Q: What does M08-HX give for trigonal GaAlSb<sub>2</sub> (#156) (+1% uniaxial strain along [0001])?
A: The calculated band gap is 3.17 eV.

Q: What does GFN1-xTB (tight binding) give for zinc-blende AlP (F-43m) (-1% biaxial strain in the (110) plane)?
A: The V/N is 21.2 Å³/atom.

Q: What does rVV10 give for orthorhombic CN<sub>2</sub>OS<sub>2</sub> (#19) (at 1 GPa)?
A: The V/N is 16.1 Å³/atom.

Task: estimate the PBEsol result for NiSi (Pmmn) (+4.5% shear strain between [010] and [100]).
Answer: DOS within ~0.2 eV of E<sub>F</sub> 0.285 states/eV per atom, average Fermi velocity 5.662 10⁵ m/s, strain energy per atom 9.196 meV atom⁻¹ and shearing stress 5.804 GPa

Q: What does PET-OMAD-S (machine-learned potential) give for orthorhombic BaSr<sub>2</sub>CaSe<sub>4</sub> (#65) (+1.5% biaxial strain in the (010) plane)?
A: The V/N is 30.7 Å³/atom.

Task: estimate the SG4 result for tetragonal GaAl<sub>4</sub>N<sub>2</sub>Sb<sub>3</sub> (#119).
Answer: DOS within ~0.2 eV of E<sub>F</sub> 0.403 states/eV per atom

Q: What does HSE06 give for rhombohedral Hf<sub>2</sub>Si<sub>3</sub>C<sub>4</sub>Ge (#160) (at 6 GPa)?
A: The V/N is 13.9 Å³/atom.

Task: estimate the HISS result for cubic Cr (chromium) (#223).
Answer: DOS within ~0.4 eV of E<sub>F</sub> 0.327 states/eV per atom

Task: estimate the LDA result for monoclinic In<sub>3</sub>GaP<sub>3</sub>As (#8) (+2.4% biaxial strain in the (001) plane, other dimensions held) (remark: doubtful: the gap is so narrow that the bands may be crossed or inverted).
Answer: calculated direct band gap 0.076 eV

Q: What does SCAN+rVV10 give for MnZnSe2 (P-4m2) (remark: not the ground state)?
A: The electron effective mass is 0.82 m0.

Q: What does HSE06 give for trigonal Sr<sub>3</sub>Ag<sub>2</sub>Mg<sub>2</sub>P<sub>4</sub> (#164) (remark: without LO-TO splitting)?
A: The highest optical phonon frequency at Γ is 345 1/cm.

Q: What does r2SCAN give for B2 ruthenium aluminide (+0.75% biaxial strain in the (110) plane) (remark: without LO-TO splitting)?
A: The highest optical phonon frequency at Γ is 325 1/cm.

Q: What does r2SCAN give for orthorhombic LaLuNiCu (#38)?
A: The V/N is 21.4 Å³/atom.

Task: estimate the PET-OMAD-S (machine-learned potential) result for tetragonal TiNbZn<sub>2</sub> (#123).
Answer: V/N 15.1 Å³/atom

Q: What does PET-OMAD-S (machine-learned potential) give for orthorhombic ScInZnSe<sub>3</sub> (#63)?
A: The V/N is 23.5 Å³/atom.

Q: What does TM give for tetragonal Ti<sub>3</sub>GaN (#127)?
A: The DOS within ~0.4 eV of E<sub>F</sub> is 0.796 states/eV per atom.